CuAl (space group C2/m), Cu lattice sites left vacant at random, c = 3.0/100 per lattice site, or 6% relative to Cu sites only, static ions, directional average | LDA + Kubo-Greenwood on PBEsol geometries (remark: not checked against measurements) | residual (zero-temperature) resistivity: 7.8 micro-ohm cm | ρ_res/c (c = defect concentration): 2.6 μΩ cm per % of sites
ZrN (space group Fm-3m), Cl randomly substituted for N, c = 5.8/100 per lattice site, or 12% relative to N sites only, static ions, directional average | LDA + Kubo-Greenwood on PBEsol geometries (remark: not checked against measurements) | residual (zero-temperature) resistivity: 33.9 micro-ohm cm | ρ_res/c (c = defect concentration): 5.9 μΩ cm per % of sites
Ta (space group Im-3m), P randomly substituted for Ta, defect-to-lattice-site ratio 6.0:100, frozen ions, orientationally averaged | PBEsol + Kubo-Greenwood (remark: not checked against measurements) | residual (zero-temperature) resistivity: 43.0 micro-ohm cm | ρ_res/c (c = defect concentration): 7.2 μΩ cm per % of sites
Mo3Al (space group Pm-3n), Al lattice sites left vacant at random, c = 3.1/100 per lattice site, or 12% relative to Al sites only, static ions, directional average | LDA + Kubo-Greenwood on PBEsol geometries (remark: not checked against measurements; the extrapolation to zero broadening is over 20% unsure; may be somewhat high, as the method gives the perfect crystal a resistivity too) | residual (zero-temperature) resistivity: 23.0 micro-ohm cm | ρ_res/c (c = defect concentration): 7.4 μΩ cm per % of sites
RhAl (space group Pm-3m), disorder due to antisite defects, LRO parameter 0.91, ordered = 1, random = 0, no phonons, orientation-averaged | r2SCAN + Kubo-Greenwood on PBEsol geometries (remark: not checked against measurements) | residual (zero-temperature) resistivity: 167 micro-ohm cm
Ir (space group Fm-3m), randomly distributed H interstitials, defect-to-lattice-site ratio 5.8:100, frozen ions, orientationally averaged | PBEsol + Kubo-Greenwood (remark: not checked against measurements; the extrapolation to zero broadening is over 20% unsure; spin-orbit coupling, which is left out, would probably raise it) | residual (zero-temperature) resistivity: 1.3 micro-ohm cm | ρ_res/c (c = defect concentration): 0.23 μΩ cm per % of sites
HfSi (space group Pnma), Si lattice sites left vacant at random, c = 6.2/100 per lattice site, or 12% relative to Si sites only, static ions, directional average | LDA + Kubo-Greenwood on PBEsol geometries (remark: not checked against measurements; spin-orbit coupling, which is left out, would probably raise it) | residual (zero-temperature) resistivity: 147 micro-ohm cm | ρ_res/c (c = defect concentration): 24 μΩ cm per % of sites
Ru2Si (space group Pnma), Ru lattice sites left vacant at random, c = 6.2/100 per lattice site, or 9% relative to Ru sites only, static ions, directional average | PBEsol + Kubo-Greenwood (remark: not checked against measurements) | residual (zero-temperature) resistivity: 142 micro-ohm cm | ρ_res/c (c = defect concentration): 23 μΩ cm per % of sites